First-principles data

rev-vdW-DF2//r2SCAN+rVV10 predicts that the reaction [C2H3O2]* + Ru(acac)2(CO)2 → [C2H3O2]Ru(acac)2(CO)* + CO (Ru(acac)2(CO)2 = bis(acetylacetonato)dicarbonylruthenium) at a full inhibitor layer of acetic acid (bound by AcOH → C2H3O2* + ½ H2; 7.6 per nm²) on clean Ru(0001) surface (1.57 nm² cell) (remark: not checked against measurements; a higher saddle may lie on the way; from a constrained structure, not a true saddle) has a transition-state energy relative to the separated reactants of 2.45 eV and an energy barrier with respect to the adsorbed state of 2.88 eV. ωB97M-V//r2SCAN+rVV10 gives the reaction Ru(C6H6)(chd·H)* + H2 → RuH(C6H6)* + chd·H2 on amorphous HfO2 with 6.7 OH per nm², carrying the product of O-H* + Ru(C6H6)(chd) → O-Ru(C6H6)(chd·H)* (1.19 nm² cell) (remark: not checked against measurements; a lower path may exist; one patch of a glass that a learned potential made; other bonds change too) an energy barrier with respect to the adsorbed state of 0.70 eV and a transition-state energy relative to the separated reactants of 0.56 eV. transition-state theory on rev-vdW-DF2//r2SCAN+rVV10 predicts that the reaction [C6H5N]H* + AlCl3 → [C6H5N]AlCl2* + HCl at a full inhibitor layer of aniline (bound by aniline → C6H6N* + ½ H2; 2.6 per nm²) on clean Mo(110) surface (1.54 nm² cell, gas at 10 Pa) (remark: not checked against measurements; from a constrained structure, not a true saddle; the products lie above the transition state; with estimated vibrations) has an Arrhenius activation energy referenced to the adsorbed state at 250 °C of 1.95 eV, a log10 of the first-order rate constant for reaction of the adsorbed species, in s⁻¹, at 250 °C of -5.7 and a log10 of the reaction probability per surface collision at 250 °C of -8.4. transition-state theory on r2SCAN+rVV10 gives the reaction Ge-H* + SiH3Cl → Ge-SiH3* + HCl on Si0.5Ge0.5(100)(2×1) at 1 ML H coverage (one H on each dimer atom) (1.22 nm² cell, gas at 10 Pa) (remark: this method missed its lab check on sticking probabilities; one random arrangement of the alloy; with estimated vibrations) a log10 of the net rate per site in s⁻¹ at 150 °C, for this reaction in the absence of competing ones of -15.8, a log10 of the net rate per site in s⁻¹ at 250 °C, for this reaction in the absence of competing ones of -12.5, a log10 of the net rate per site in s⁻¹ at 350 °C, for this reaction in the absence of competing ones of -10.1 and a log10 of the net rate per site in s⁻¹ at 450 °C, for this reaction in the absence of competing ones of -8.4. transition-state theory on HSE06-D3(BJ)//r2SCAN+rVV10 predicts that the reaction O-H* + RuCpEt(CO)2 → O-RuEt(CO)2* + CpH (RuCpEt(CO)2 = dicarbonyl(cyclopentadienyl)(ethyl)ruthenium) at a full inhibitor layer of bis(dimethylamino)dimethylsilane (bound by SiMe2(NMe2)2 + H* → SiC4H12N* + C2H7N; 2.1 per nm²) on amorphous SiO2 with 4.1 OH/nm² (1.45 nm² cell, gas at 10 Pa) (remark: not checked against measurements; an unconfirmed saddle; one patch of a glass that a learned potential made; the separated products may be too high; the slab has a lower form; with estimated vibrations) has a log10 of the net rate per site in s⁻¹ at 150 °C, for this reaction in the absence of competing ones of -23.6, a log10 of the net rate per site in s⁻¹ at 250 °C, for this reaction in the absence of competing ones of -19.5 and a log10 of the net rate per site in s⁻¹ at 350 °C, for this reaction in the absence of competing ones of -16.6. transition-state theory on r2SCAN+rVV10 gives tricarbonyl(2,3-dimethylbutadiene)ruthenium adsorbed on Si(100)-(2×1), with one NH2 and one H on each dimer, and every NH2 on the same side of the row (1.18 nm² cell, gas at 10 Pa) (remark: not checked against measurements) a log10 of the equilibrium fractional coverage by the intact molecule at 250 °C, ignoring reactions of -8.8. rev-vdW-DF2//r2SCAN+rVV10 gives the reaction HfCp(NMe2)3 → C11H22HfN3* + H* (by C-H scission; HfCp(NMe2)3 = (cyclopentadienyl)tris(dimethylamido)hafnium) on clean TiC (100) facet (1.21 nm² cell) (remark: r2SCAN+rVV10 missed its lab check on barriers) an energy barrier with respect to the adsorbed state of 1.09 eV and a transition-state energy relative to the separated reactants of -0.27 eV. transition-state theory on ωB97M-V//r2SCAN+rVV10 gives (cyclopentadienyl)indium adsorbed on a full inhibitor layer of aniline (bound by aniline + OH* → C6H6N* + H2O; 4.5 per nm²), less one molecule per cell, on amorphous Al2O3 with 7.2 OH per nm² (1.11 nm² cell, gas at 10 Pa) (remark: not checked against measurements; one patch of a glass that a learned potential made; the slab has a lower form; with estimated vibrations) a log10 of the equilibrium fractional coverage by the intact molecule at 250 °C, ignoring reactions of -8.2. optB88-vdW//r2SCAN+rVV10 gives MoO2Cl2 adsorbed on a full inhibitor layer of benzaldehyde (bound by benzaldehyde → benzaldehyde*; 2.2 per nm²) on clean TiN (100) facet (1.78 nm² cell) (remark: not checked against measurements; its electronic state is in doubt) a molecular adsorption energy (negative if bound) of -1.68 eV. transition-state theory on r2SCAN+rVV10 gives the reaction WOCl4 → WOCl3* + Cl* at a full inhibitor layer of butanethiol (bound by BuSH → C4H9S* + ½ H2; 6.1 per nm²) on clean W(110) surface (1.48 nm² cell, gas at 10 Pa) (remark: not checked against measurements; from a constrained structure, not a true saddle; the adsorbed precursor is ionized, so this holds only at about one per cell; the inhibitors move aside, over an unknown barrier; the top may be a constrained point on the way into the layer; the top of the way in, as none of the reaction's own was located; with estimated vibrations) an Arrhenius activation energy referenced to the adsorbed state at 400 °C of 3.31 eV, a log10 of the pre-exponential factor for the reaction from the adsorbed state in s⁻¹ at 400 °C of 12.2 and a log10 of the first-order rate constant for reaction of the adsorbed species, in s⁻¹, at 400 °C of -12.6. transition-state theory on HSE06-D3(BJ)//r2SCAN+rVV10 predicts that tricarbonyl(trimethylenemethane)ruthenium adsorbed on a full inhibitor layer of 3-hexyne (bound by hexyne + H* → C6H11*; 2.7 per nm²) on a-WO3 with 4.1 OH/nm² (W native oxide model) (1.46 nm² cell) (remark: not checked against measurements; one patch of a glass that a learned potential made; with estimated vibrations) has an Arrhenius activation energy for molecular desorption (250 °C) of 0.58 eV, a log10(k_des/s⁻¹) for molecular desorption at 150 °C of 10.6, a log10(k_des/s⁻¹) for molecular desorption at 250 °C of 12.0 and a log10(k_des/s⁻¹) for molecular desorption at 350 °C of 12.9. transition-state theory on HSE06-D3(BJ)//r2SCAN+rVV10 gives the reaction Ru(dmbd)(CO)2* + H2 → Ru(dmbd)(CO)2(H2) (which leaves the surface) on wurtzite CoO(0001) with 5.7 bridging OH per nm² (a model of cobalt's native oxide), carrying the product of Ru(dmbd)(CO)3 → Ru(dmbd)(CO)2* + CO (1.40 nm² cell, gas at 10 Pa) (remark: not checked against measurements) an Arrhenius activation energy referenced to the adsorbed state at 250 °C of 1.21 eV, a log10 of the first-order rate constant for reaction of the adsorbed species, in s⁻¹, at 250 °C of -0.1 and a log10 of the reaction probability per surface collision at 250 °C of -12.8. transition-state theory on rev-vdW-DF2//r2SCAN+rVV10 gives tetrakis(dimethylamido)hafnium adsorbed on a full inhibitor layer of 3-hexyne (bound by hexyne → C6H10*; 0.6 per nm²) on disordered RuO2 layer on Ru(0001), with 3.8 OH per nm² (a model of ruthenium's native oxide) (1.57 nm² cell) (remark: not checked against measurements; its electronic state is in doubt; one patch of a glass that a learned potential made; with estimated vibrations) an Arrhenius activation energy for molecular desorption (250 °C) of 2.48 eV, a log10(k_des/s⁻¹) for molecular desorption at 150 °C of -7.4, a log10(k_des/s⁻¹) for molecular desorption at 250 °C of -1.7 and a log10(k_des/s⁻¹) for molecular desorption at 350 °C of 2.1. transition-state theory on HSE06-D3(BJ)//r2SCAN+rVV10 gives the reaction HfCl4 → HfCl3* + Cl* at a full inhibitor layer of (dimethylamino)trimethylsilane (bound by SiMe3(NMe2) + H* → SiC3H9* + C2H7N; 2.8 per nm²) on hydroxylated wurtzite ZnO(0001), with 5.6 bridging OH per nm² (1.44 nm² cell, gas at 10 Pa) (remark: not checked against measurements; a product has no bond to the surface, and might desorb; a surface atom is drawn up, over an unknown barrier; the polar slab has an unscreened field; the product can fall back, so it assumes a further step that takes 1 s; with estimated vibrations) a log10 of the net rate per site in s⁻¹ at 150 °C, for this reaction in the absence of competing ones of -9.2, a log10 of the net rate per site in s⁻¹ at 250 °C, for this reaction in the absence of competing ones of -7.7 and a log10 of the net rate per site in s⁻¹ at 350 °C, for this reaction in the absence of competing ones of -7.3. r2SCAN+rVV10 gives bis(ethylcyclopentadienyl)ruthenium adsorbed on a full inhibitor layer of butanethiol (bound by BuSH → C4H9S* + ½ H2; 5.9 per nm²), less one molecule per cell, on clean Cu(100) surface (1.01 nm² cell) (remark: crowded by its periodic images; the reference layer relaxed to a lower form) a closest H···H contact between the adsorbed molecule and the inhibitor layer of 2.15 Å, a height of the precursor Ru atom above the topmost heavy atom of the undisturbed layer of 3.0 Å and a net charge of the adsorbed molecule by Bader charge analysis of 0.01 e. r2SCAN+rVV10 gives the reaction C4H9S* → C4H8 + SH* at a full inhibitor layer of butanethiol (bound by BuSH → C4H9S* + ½ H2; 7.0 per nm²) on clean Rh(111) surface (0.99 nm² cell) (remark: this method missed its lab check on layers' densities and losses; a higher saddle may lie on the way; a lower path may exist; r2SCAN+rVV10's magnetism here may be an artefact) an activation energy barrier of 2.36 eV. rev-vdW-DF2//r2SCAN+rVV10 predicts that the reaction Hf(NMe2)4 → C8H23HfN4* + H* (by C-H scission, on the surface's metal atoms; Hf(NMe2)4 = tetrakis(dimethylamido)hafnium) at a full inhibitor layer of aniline (bound by aniline → C6H6N* + ½ H2; 3.9 per nm²) on bare c-TaN(100) (distorted) (1.54 nm² cell) (remark: not checked against measurements; from a constrained structure, not a true saddle; its electronic state is in doubt; the ideal slab's distortion is peculiar to this cell) has a transition-state energy relative to the separated reactants of 2.01 eV, an energy barrier with respect to the adsorbed state of 2.67 eV and a ΔETS, inhibited minus uninhibited surface, each at its best site of 4.85 eV. transition-state theory on rev-vdW-DF2//r2SCAN+rVV10 gives the reaction O-H* + MoO2(acac)2 → O-MoO2(acac)* + Hacac (MoO2(acac)2 = bis(acetylacetonato)dioxomolybdenum) on hydroxylated m-ZrO2(-111) with 4.5 bridging OH/nm² (1.33 nm² cell, gas at 10 Pa) (remark: this method missed its lab check on sticking probabilities; includes a rearrangement of the surface; with estimated vibrations) a log10 of the net rate per site in s⁻¹ at 150 °C, for this reaction in the absence of competing ones of 4.1, a log10 of the net rate per site in s⁻¹ at 250 °C, for this reaction in the absence of competing ones of 4.0, a log10 of the net rate per site in s⁻¹ at 350 °C, for this reaction in the absence of competing ones of 3.5 and a log10 of the net rate per site in s⁻¹ at 450 °C, for this reaction in the absence of competing ones of 2.7. optB88-vdW//r2SCAN+rVV10 gives the reaction Si-H* + Ru(tmm)(CO)3 → Si-Ru(CO)3(tmm·H)* (Ru(tmm)(CO)3 = tricarbonyl(trimethylenemethane)ruthenium) on β-Si3N4(0001) with 6.0 Si-H and 6.0 NH per nm² (1.50 nm² cell) (remark: r2SCAN+rVV10 missed its lab check on barriers; from a constrained structure, not a true saddle) an energy barrier with respect to the adsorbed state of 1.86 eV and a transition-state energy relative to the separated reactants of 1.22 eV. transition-state theory on rev-vdW-DF2//r2SCAN+rVV10 gives bis(2,4-dimethylpentadienyl)ruthenium adsorbed on bare Pt(111) (1.07 nm² cell, gas at 10 Pa) (remark: this method missed its lab check on desorption; its electronic state is in doubt; the adsorbed molecule has a nearly broken bond) a log10 of the equilibrium fractional coverage by the intact molecule at 250 °C, ignoring reactions of 0.0.